## isolated neutral Ge–Hf atom pair, head-on approach along the lowest potential curve found, at the stated c.m. energy
scalar-relativistic MP2 results
remark: not checked against measurements; lacks spin-orbit coupling, which matters here
classical turning point at 30 eV: 1.383 Å
classical turning point at 100 eV: 1.120 Å

## isolated neutral Sr–Sb atom pair, head-on approach along the lowest potential curve found, at the stated c.m. energy
scalar-relativistic LDA results
remark: not checked against measurements
classical turning point at 1 eV: 2.211 Å
classical turning point at 3 eV: 2.069 Å
classical turning point at 10 eV: 1.820 Å
classical turning point at 30 eV: 1.541 Å
classical turning point at 100 eV: 1.223 Å
classical turning point at 300 eV: 0.945 Å

## isolated neutral Br–Re atom pair, head-on approach along the lowest potential curve found, at the stated c.m. energy
scalar-relativistic PBE0 results
remark: not checked against measurements; lacks spin-orbit coupling, which matters here
classical turning point at 1 eV: 1.864 Å
classical turning point at 3 eV: 1.790 Å
classical turning point at 10 eV: 1.637 Å
classical turning point at 30 eV: 1.430 Å
classical turning point at 100 eV: 1.165 Å

## isolated neutral V–Lu atom pair, head-on approach along the lowest potential curve found, at the stated c.m. energy
scalar-relativistic CCSD(T) results
remark: not checked against measurements; less sure, as one determinant describes the pair poorly
classical turning point at 1 eV: 1.898 Å
classical turning point at 3 eV: 1.723 Å

## isolated neutral Cl–Sb atom pair, head-on approach along the lowest potential curve found, at the stated c.m. energy
scalar-relativistic ωB97M-V results
remark: not checked against measurements
classical turning point at 1 eV: 1.827 Å
classical turning point at 3 eV: 1.754 Å
classical turning point at 10 eV: 1.601 Å
classical turning point at 30 eV: 1.389 Å
classical turning point at 100 eV: 1.097 Å
classical turning point at 300 eV: 0.828 Å

## isolated neutral Sn–Tl atom pair, head-on approach along the lowest potential curve found, at the stated c.m. energy
scalar-relativistic LDA results
remark: not checked against measurements
classical turning point at 300 eV: 1.029 Å
classical turning point at 1000 eV: 0.771 Å
classical turning point at 3000 eV: 0.567 Å

## isolated neutral Li–B atom pair, head-on approach along the lowest potential curve found, at the stated c.m. energy
scalar-relativistic CCSD(T) results
remark: not checked against measurements
classical turning point at 1 eV: 1.418 Å
classical turning point at 3 eV: 1.246 Å
classical turning point at 10 eV: 0.942 Å
classical turning point at 30 eV: 0.639 Å
classical turning point at 100 eV: 0.4126 Å
classical turning point at 300 eV: 0.2531 Å

## isolated neutral Kr–Os atom pair, head-on approach along the lowest potential curve found, at the stated c.m. energy
scalar-relativistic CCSD(T) results
remark: not checked against measurements; lacks spin-orbit coupling, which matters here
classical turning point at 1 eV: 2.412 Å
classical turning point at 10 eV: 1.739 Å
classical turning point at 30 eV: 1.468 Å
classical turning point at 100 eV: 1.183 Å

## isolated neutral Al–V atom pair, head-on approach along the lowest potential curve found, at the stated c.m. energy
scalar-relativistic CCSD(T) results
remark: not checked against measurements
classical turning point at 1000 eV: 0.430 Å
classical turning point at 3000 eV: 0.2788 Å

## an isolated pair of neutral Pd and Ir atoms, lowest electronic state found, head-on collision, by centre-of-mass energy
scalar-relativistic CCSD(T) results
remark: not checked against measurements; lacks spin-orbit coupling, which matters here
classical turning point at 1 eV: 1.903 Å
classical turning point at 3 eV: 1.819 Å
classical turning point at 10 eV: 1.651 Å
classical turning point at 30 eV: 1.446 Å
classical turning point at 100 eV: 1.196 Å

## an isolated pair of neutral Sc and Ru atoms, lowest electronic state found, head-on collision, by centre-of-mass energy
scalar-relativistic ωB97M-V results
remark: not checked against measurements
classical turning point at 1 eV: 1.546 Å
classical turning point at 3 eV: 1.493 Å
classical turning point at 10 eV: 1.380 Å
classical turning point at 30 eV: 1.222 Å
classical turning point at 100 eV: 1.003 Å
classical turning point at 300 eV: 0.799 Å

## isolated neutral Li–K atom pair, head-on approach along the lowest potential curve found, at the stated c.m. energy
scalar-relativistic MP2 results
remark: not checked against measurements
classical turning point at 1 eV: 2.060 Å
classical turning point at 3 eV: 1.649 Å
classical turning point at 10 eV: 1.264 Å
classical turning point at 30 eV: 0.968 Å
classical turning point at 100 eV: 0.640 Å
classical turning point at 300 eV: 0.4179 Å

## isolated neutral H–Sn atom pair, head-on approach along the lowest potential curve found, at the stated c.m. energy
scalar-relativistic CCSD(T) results
remark: not checked against measurements
classical turning point at 1000 eV: 0.2016 Å
classical turning point at 3000 eV: 0.1079 Å

## isolated neutral Xe–La atom pair, head-on approach along the lowest potential curve found, at the stated c.m. energy
scalar-relativistic Hartree-Fock results
remark: not checked against measurements
classical turning point at 1 eV: 2.943 Å
classical turning point at 3 eV: 2.566 Å
classical turning point at 10 eV: 2.155 Å
classical turning point at 30 eV: 1.786 Å
classical turning point at 100 eV: 1.393 Å
classical turning point at 300 eV: 1.051 Å

## an isolated pair of neutral O and V atoms, lowest electronic state found, head-on collision, by centre-of-mass energy
scalar-relativistic LDA results
remark: not checked against measurements
classical turning point at 1000 eV: 0.3642 Å
classical turning point at 3000 eV: 0.2255 Å

## an isolated pair of neutral O and Rb atoms, lowest electronic state found, head-on collision, by centre-of-mass energy
scalar-relativistic MP2 results
remark: not checked against measurements
classical turning point at 1 eV: 1.577 Å
classical turning point at 3 eV: 1.472 Å
classical turning point at 10 eV: 1.277 Å
classical turning point at 30 eV: 1.071 Å
classical turning point at 100 eV: 0.846 Å
classical turning point at 300 eV: 0.639 Å

## an isolated pair of neutral Lu and Tl atoms, lowest electronic state found, head-on collision, by centre-of-mass energy
scalar-relativistic r2SCAN results
remark: not checked against measurements; lacks spin-orbit coupling, which matters here
classical turning point at 1 eV: 2.222 Å
classical turning point at 3 eV: 2.084 Å
classical turning point at 10 eV: 1.841 Å
classical turning point at 30 eV: 1.570 Å
classical turning point at 100 eV: 1.267 Å

## isolated neutral Cr–Kr atom pair, head-on approach along the lowest potential curve found, at the stated c.m. energy
scalar-relativistic CCSD(T) results
remark: not checked against measurements
classical turning point at 1 eV: 2.256 Å
classical turning point at 3 eV: 1.964 Å
classical turning point at 30 eV: 1.350 Å
classical turning point at 100 eV: 1.051 Å
classical turning point at 300 eV: 0.806 Å
classical turning point at 1000 eV: 0.564 Å

## isolated neutral Mn–Pd atom pair, head-on approach along the lowest potential curve found, at the stated c.m. energy
scalar-relativistic Hartree-Fock results
remark: not checked against measurements
classical turning point at 3000 eV: 0.423 Å

## an isolated pair of neutral Ca and Se atoms, lowest electronic state found, head-on collision, by centre-of-mass energy
scalar-relativistic Hartree-Fock results
remark: not checked against measurements
classical turning point at 1 eV: 2.034 Å
classical turning point at 3 eV: 1.913 Å
classical turning point at 10 eV: 1.675 Å
classical turning point at 30 eV: 1.373 Å
classical turning point at 100 eV: 1.056 Å
classical turning point at 300 eV: 0.784 Å

## isolated neutral Li–Se atom pair, head-on approach along the lowest potential curve found, at the stated c.m. energy
scalar-relativistic ωB97M-V results
remark: not checked against measurements
classical turning point at 1 eV: 1.528 Å
classical turning point at 3 eV: 1.419 Å
classical turning point at 10 eV: 1.204 Å
classical turning point at 30 eV: 0.934 Å
classical turning point at 100 eV: 0.667 Å
classical turning point at 300 eV: 0.4675 Å

## isolated neutral Na–Pb atom pair, head-on approach along the lowest potential curve found, at the stated c.m. energy
scalar-relativistic CCSD(T) results
remark: not checked against measurements; lacks spin-orbit coupling, which matters here
classical turning point at 1 eV: 2.101 Å
classical turning point at 3 eV: 1.912 Å
classical turning point at 10 eV: 1.616 Å
classical turning point at 30 eV: 1.329 Å
classical turning point at 100 eV: 1.043 Å

## isolated neutral La–Au atom pair, head-on approach along the lowest potential curve found, at the stated c.m. energy
scalar-relativistic PBE0 results
remark: not checked against measurements
classical turning point at 1 eV: 2.024 Å
classical turning point at 3 eV: 1.932 Å
classical turning point at 10 eV: 1.751 Å
classical turning point at 30 eV: 1.529 Å
classical turning point at 100 eV: 1.265 Å
classical turning point at 300 eV: 1.028 Å

## an isolated pair of neutral Be and Pb atoms, lowest electronic state found, head-on collision, by centre-of-mass energy
scalar-relativistic r2SCAN results
remark: not checked against measurements; lacks spin-orbit coupling, which matters here
classical turning point at 1 eV: 1.790 Å
classical turning point at 3 eV: 1.654 Å
classical turning point at 10 eV: 1.414 Å
classical turning point at 30 eV: 1.136 Å
classical turning point at 100 eV: 0.849 Å